Simulation summary

At the r2SCAN level, a (113)-oriented Mg₇Ta₁₆AsO₄₈ surface [Fmmm] shows a surface formation energy of 1.44 J/m².

According to HSE06 with spin-orbit coupling where it matters, over all directions, Hf3SnO8 [P2] has a conduction-band effective mass of 1.06 mₑ.

According to G₀W₀@r2SCAN, Ba2HoTaO6 [Fm-3m] (remark: 4f levels left out) has a theoretical direct–fundamental quasiparticle gap difference (G₀W₀, electron–hole interaction neglected) of 0.00 eV.

According to r2SCAN, the (110) surface of CuAl7 [Fm-3m] has a surface formation energy of 1.06 J/m².

At the r2SCAN+rVV10 level, a neutral vacant N site in Pr₂N [R3̄m] (remark: 4f moments left out) shows a change in total cell magnetization due to one vacancy of -1.2 μB.

At the r2SCAN level, the (010) surface of CaAg [Cmcm] (remark: on (010), O next to Ca, H to Ag) shows a ΔE‡_diss(H₂O*, r²SCAN) of 0.22 eV and a r2SCAN transition-state energy for H₂O dissociation of -0.535 eV.

According to r2SCAN, BaNbS₃ [P6₃/mmc] has an enthalpy of formation of -1.75 eV atom⁻¹.

At the HSE06, as a correction to r2SCAN+rVV10 level, a (201̄)-oriented MnCr₂Se₄ surface [C2/m] shows a HSE06 depth of the valence band maximum below the vacuum level of 5.57 eV and an E_vac − E_CBM (HSE06, most stable face) of 4.30 eV.